Calculated properties

crystal, space group, method, permittivity at 633 nm (ε1), permittivity at 633 nm (ε2)
ErAl2Ge2, P-3m1, r2SCAN, 6.8, 15